Computed values

Within r²SCAN, Na2MnO2 (space group C2/c) is found to have a shear modulus of 31 GPa and an elastic modulus of 81 GPa.
In the lab, ZrB2 (P6/mmm) shows a shear modulus of 220 GPa (ceramic, >95% dense) and a Young's modulus of 503 GPa (297 K). AlB2-type ZrB2 was studied in r²SCAN, where its shear modulus equals 239 GPa and its elastic modulus equals 540 GPa.
Within r2SCAN+rVV10, KPt2Se3 (space group R-3m) is found to have a shear modulus of 17 GPa and an elastic modulus of 45 GPa.
Na2BaTa2O7 (space group I4/mmm) was studied in r²SCAN, where its shear modulus equals 60 GPa and its elastic modulus equals 155 GPa.
Within r²SCAN, Ba2Pt4Ge5 (space group Cmcm) is found to have a shear modulus of 37 GPa and an elastic modulus of 99 GPa.
CaLaZn4 (space group Imm2) was studied in r2SCAN+rVV10, where its shear modulus equals 22 GPa and its elastic modulus equals 58 GPa.
BiRuO5 (space group P1) was studied in r²SCAN, where its shear modulus equals 11 GPa and its elastic modulus equals 29 GPa.
Tb2Ni2Sn (space group P4/mbm) was studied in r2SCAN+rVV10, where its shear modulus equals 39 GPa and its elastic modulus equals 104 GPa.
Within r2SCAN+rVV10, ScGe3Te6 (space group P2_1/m) is found to have a shear modulus of 14 GPa and an elastic modulus of 36 GPa.
Within r²SCAN, Mg3CuAu4 (space group P4/mmm) is found to have a shear modulus of 31 GPa and an elastic modulus of 86 GPa.
Sc2GaTe (space group Cmcm) was studied in r²SCAN, where its shear modulus equals 43 GPa and its elastic modulus equals 107 GPa.
Within r²SCAN, NaPd6Sn4 (space group P-6m2) is found to have a shear modulus of 16 GPa and an elastic modulus of 47 GPa.
Ba3GeO5 (space group P4/ncc) was studied in r²SCAN, where its shear modulus equals 38 GPa and its elastic modulus equals 95 GPa.
Within r2SCAN+rVV10, Ca4Ti4O11 (space group P1) is found to have a shear modulus of 87 GPa and an elastic modulus of 223 GPa.
CdAl2Se4 (space group Fd-3m) was studied in r2SCAN+rVV10, where its shear modulus equals 29 GPa and its elastic modulus equals 76 GPa.
Sc7W12ReO48 (space group P1) was studied in r²SCAN, where its shear modulus equals 25 GPa and its elastic modulus equals 61 GPa.